DFT results

1. Ba₄SrAu (space group P2₁/m), (0 1 0) slab, 16.7 Å slab: HSE06 computed band gap 0.0 eV
2. MgCdTe2 (space group C2/m), (010) surface, 4.2 Å film: HSE06 computed band gap 1.8 eV
3. IrCo2Ni (space group P-6m2), (11-20) surface, 6.5 Å film: r2SCAN+rVV10 computed band gap 0.0 eV
4. CsRbAg₂S₆ (space group C2): r2SCAN computed band gap 1.5 eV
5. MgCu₂SiSe₃Te (space group Cm), (0 1 0) slab, 12.2 Å slab: HISS computed band gap 2.9 eV
6. ScHfTaO6 (space group P42nm): HSEsol computed band gap 5.0 eV
7. YScAl₂N₄ (space group R3m), (112̄0) slab, 6.2 Å slab: HISS computed band gap 2.9 eV
8. Sr2Ag2In (space group C2/c), (010) surface, 12.2 Å film: PBEsol computed band gap 0.0 eV
9. Rb₂NaAs (space group P6₃/mmc), (101̄0) slab, 9.3 Å slab: r2SCAN (remark: doubtful: the gap is so narrow that the bands may be crossed or inverted) computed band gap 0.1 eV
10. SrIrZnSn (space group R3m): HSE06 computed band gap 0.0 eV
11. NiTa₂S₆ (space group C2/m): PBEsol+DMFT computed band gap 0.0 eV
12. Mg₆S₅Se (space group C2/m): HSE06 computed band gap 3.5 eV
13. TaVCuPtPd₁₂ (space group Immm): HSE06 computed band gap 0.0 eV
14. CuZnBi (space group Cmcm): HSE03 computed band gap 0.0 eV
15. Hg₂Zn₂STe₃ (space group Cm), (0 1 0) slab, 6.5 Å slab: PBEsol computed band gap 1.4 eV
16. Rh₂NiAl (space group Fm3̄m), (1 1 0) slab, 8.3 Å slab: HSE06 computed band gap 0.0 eV
17. MnAu₂Zn, (110) slab, ~9 Å thick, outermost Au replaced by Pd: HSE06 computed band gap 0.0 eV
18. Sc₅Ir₄Ga (space group P4/mmm), (1 1 0) slab, 4.5 Å slab: LDA computed band gap 0.0 eV
19. La4AgIn (space group P4/mmm), (110) surface, 11.1 Å film: PBEsol computed band gap 0.0 eV
20. PdAu₄In (space group P1̄): SCAN+rVV10 computed band gap 0.0 eV
21. MgZrPd₂ (space group P4/mmm), (1 1 0) slab, 6.8 Å slab: HSEsol computed band gap 0.0 eV
22. NbPtS₄ (space group P2/m): HSE06+D3(BJ) computed band gap 0.0 eV
23. HfTaSb₂ (space group P2₁): mBEEF computed band gap 0.0 eV
24. GeTe (space group P3m1), 2D sheet, 1-layer: MS0 computed band gap 1.9 eV; vs measured: bulk GeTe (R3m): optical gap = 0.8 eV (crystalline, approximate absorption edge, probably Burstein-shifted above the true gap)